Simulation summary

| Crystal | Space group | System | Theory | Result |
|---|---|---|---|---|
| damiaoite (PtIn2) | - | (111) slab, 7.3 Å thick | DFT-PBEsol | surface energy σ 0.89 J/m^2 |
| ordered Mg0.75Zn0.25Te | #215 | Cl substitutional on Te (Cl_{Te}), substituted fraction x = 1/16 | DFT (r2SCAN) | theoretical largest energy gap near the Fermi level 2.316 eV; theoretical HOMO-LUMO energy gap ΔEHL 0.000 eV |
| Ba2AlSb | Amm2 | neutral Ba interstitial, 32-atom cell | DFT-PBE | maximum displacement of a host atom from its unrelaxed position 0.443 Å |
| ordered GeSe0.25S0.75 | #8 | - | DFT-PBE | theoretical largest energy gap near the Fermi level 0.345 eV; theoretical HOMO-LUMO energy gap ΔEHL 0.345 eV |